Computed values

r2SCAN predicts that orthorhombic Zn6Mg6Ca [Immm, No. 71] has an average QTAIM atomic volume of Ca of 15.5 Å3, an average QTAIM atomic volume of Mg of 8.4 Å3 and an average QTAIM atomic volume of Zn of 28.5 Å3.
r2SCAN+U+rVV10 predicts that InCrBr6 [C2] has an average QTAIM atomic volume of In of 15.0 Å3, an average QTAIM atomic volume of Cr of 10.2 Å3 and an average QTAIM atomic volume of Br of 34.3 Å3.
r2SCAN+rVV10 gives AuBi2 [Fm-3m] an average QTAIM atomic volume of Au of 25.6 Å3 and an average QTAIM atomic volume of Bi of 29.8 Å3.
r2SCAN predicts that Ca2NiPt3As4 [P-4m2] has an average QTAIM atomic volume of Ca of 13.7 Å3, an average QTAIM atomic volume of Ni of 14.6 Å3, an average QTAIM atomic volume of Pt of 23.0 Å3 and an average QTAIM atomic volume of As of 18.8 Å3.
r2SCAN gives orthorhombic YCa3S4 [Cmmm, No. 65] an average QTAIM atomic volume of Ca of 13.2 Å3, an average QTAIM atomic volume of Y of 15.3 Å3 and an average QTAIM atomic volume of S of 31.0 Å3.
r2SCAN gives tetragonal AlZn2AuSr [I4mm, No. 107] an average QTAIM atomic volume of Sr of 19.1 Å3, an average QTAIM atomic volume of Au of 30.7 Å3, an average QTAIM atomic volume of Zn of 20.1 Å3 and an average QTAIM atomic volume of Al of 15.2 Å3.
r2SCAN gives orthorhombic BiIn4Mg [Cmcm, No. 63] an average QTAIM atomic volume of Mg of 10.1 Å3, an average QTAIM atomic volume of In of 29.0 Å3 and an average QTAIM atomic volume of Bi of 36.2 Å3.
r2SCAN predicts that monoclinic Pa2SrBa3O9 [C2, No. 5] has an average QTAIM atomic volume of Ba of 24.9 Å3, an average QTAIM atomic volume of Sr of 16.4 Å3, an average QTAIM atomic volume of Pa of 15.7 Å3 and an average QTAIM atomic volume of O of 15.7 Å3.
r2SCAN predicts that tetragonal SnNi2LaSb [P4/nmm, No. 129] has an average QTAIM atomic volume of La of 22.4 Å3, an average QTAIM atomic volume of Ni of 16.2 Å3, an average QTAIM atomic volume of Sn of 23.8 Å3 and an average QTAIM atomic volume of Sb of 23.5 Å3.
r2SCAN+rVV10 gives orthorhombic Ni2Y5Te2 [Cmcm, No. 63] an average QTAIM atomic volume of Y of 19.1 Å3, an average QTAIM atomic volume of Ni of 24.2 Å3 and an average QTAIM atomic volume of Te of 39.2 Å3.
r2SCAN gives monoclinic MoWV [C2/m, No. 12] an average QTAIM atomic volume of V of 10.6 Å3, an average QTAIM atomic volume of W of 17.9 Å3 and an average QTAIM atomic volume of Mo of 16.2 Å3.
r2SCAN predicts that tetragonal AlPt2YSi [P4/nmm, No. 129] has an average QTAIM atomic volume of Y of 14.9 Å3, an average QTAIM atomic volume of Pt of 27.4 Å3, an average QTAIM atomic volume of Al of 6.9 Å3 and an average QTAIM atomic volume of Si of 11.7 Å3.
r2SCAN+rVV10 predicts that trigonal SnHgSe [P3m1, No. 156] has an average QTAIM atomic volume of Hg of 29.3 Å3, an average QTAIM atomic volume of Sn of 23.6 Å3 and an average QTAIM atomic volume of Se of 29.6 Å3.
r2SCAN predicts that monoclinic Rh3Ca [C2/m, No. 12] has an average QTAIM atomic volume of Ca of 12.7 Å3 and an average QTAIM atomic volume of Rh of 18.7 Å3.
r2SCAN predicts that trigonal ordered Hf0.5Ti1.5SnC [P3m1, No. 156] has an average QTAIM atomic volume of Hf of 13.6 Å3, an average QTAIM atomic volume of Ti of 10.0 Å3, an average QTAIM atomic volume of Sn of 26.4 Å3 and an average QTAIM atomic volume of C of 14.0 Å3.
r2SCAN+rVV10 predicts that monoclinic tantalum trisulphide (TaS3) [P21/m, No. 11] has an average QTAIM atomic volume of Ta of 11.5 Å3 and an average QTAIM atomic volume of S of 20.2 Å3.
r2SCAN predicts that tetragonal Sn3Lu5O [I4/mcm, No. 140] has an average QTAIM atomic volume of Lu of 17.2 Å3, an average QTAIM atomic volume of Sn of 38.3 Å3 and an average QTAIM atomic volume of O of 13.3 Å3.
r2SCAN+rVV10 gives orthorhombic C12H16CoN2O8 [Imm2, No. 44] an average QTAIM atomic volume of N of 12.3 Å3, an average QTAIM atomic volume of H of 3.6 Å3, an average QTAIM atomic volume of Co of 9.0 Å3, an average QTAIM atomic volume of C of 9.6 Å3 and an average QTAIM atomic volume of O of 16.6 Å3.
r2SCAN predicts that monoclinic Sn2PtMg2 [C2/m, No. 12] has an average QTAIM atomic volume of Mg of 7.2 Å3, an average QTAIM atomic volume of Pt of 33.1 Å3 and an average QTAIM atomic volume of Sn of 31.3 Å3.
r2SCAN gives tetragonal Al2GaTi9 [P4/mmm, No. 123] an average QTAIM atomic volume of Ti of 14.4 Å3, an average QTAIM atomic volume of Ga of 23.0 Å3 and an average QTAIM atomic volume of Al of 22.3 Å3.
r2SCAN gives Pt2Zn3Ge2 [P63/mmc] an average QTAIM atomic volume of Pt of 21.5 Å3, an average QTAIM atomic volume of Zn of 12.6 Å3 and an average QTAIM atomic volume of Ge of 17.5 Å3.
r2SCAN predicts that monoclinic Zn5Pt [C2/m, No. 12] has an average QTAIM atomic volume of Pt of 20.4 Å3 and an average QTAIM atomic volume of Zn of 12.7 Å3.
r2SCAN predicts that orthorhombic Pt2Rh2Y5 [Cmce, No. 64] has an average QTAIM atomic volume of Y of 15.9 Å3, an average QTAIM atomic volume of Rh of 28.7 Å3 and an average QTAIM atomic volume of Pt of 34.3 Å3.
r2SCAN predicts that hexagonal SnAuPdLa [P63mc, No. 186] has an average QTAIM atomic volume of La of 21.4 Å3, an average QTAIM atomic volume of Pd of 21.4 Å3, an average QTAIM atomic volume of Au of 25.2 Å3 and an average QTAIM atomic volume of Sn of 24.2 Å3.
r2SCAN predicts that orthorhombic CoLaS3 [Pnma, No. 62] has an average QTAIM atomic volume of La of 19.3 Å3, an average QTAIM atomic volume of Co of 9.7 Å3 and an average QTAIM atomic volume of S of 21.3 Å3.
r2SCAN predicts that orthorhombic AlInLa3 [Cmcm, No. 63] has an average QTAIM atomic volume of La of 29.4 Å3, an average QTAIM atomic volume of In of 35.5 Å3 and an average QTAIM atomic volume of Al of 33.6 Å3.
r2SCAN predicts that orthorhombic Zn5AuCa6 [Cmmm, No. 65] has an average QTAIM atomic volume of Ca of 15.1 Å3, an average QTAIM atomic volume of Au of 37.6 Å3 and an average QTAIM atomic volume of Zn of 32.4 Å3.
r2SCAN predicts that Cu4As [I4/m] has an average QTAIM atomic volume of Cu of 11.5 Å3 and an average QTAIM atomic volume of As of 16.6 Å3.
r2SCAN gives ZrTaFe [Amm2] an average QTAIM atomic volume of Zr of 15.4 Å3, an average QTAIM atomic volume of Ta of 20.1 Å3 and an average QTAIM atomic volume of Fe of 16.9 Å3.
r2SCAN+rVV10 predicts that monoclinic PdAsTe4 [P2/m, No. 10] has an average QTAIM atomic volume of Pd of 17.7 Å3, an average QTAIM atomic volume of As of 19.3 Å3 and an average QTAIM atomic volume of Te of 31.1 Å3.
r2SCAN predicts that orthorhombic AgPdZr4 [Cmmm, No. 65] has an average QTAIM atomic volume of Zr of 18.5 Å3, an average QTAIM atomic volume of Pd of 24.2 Å3 and an average QTAIM atomic volume of Ag of 22.9 Å3.
r2SCAN predicts that orthorhombic Zn6Au6La [Immm, No. 71] has an average QTAIM atomic volume of La of 19.8 Å3, an average QTAIM atomic volume of Au of 21.5 Å3 and an average QTAIM atomic volume of Zn of 12.4 Å3.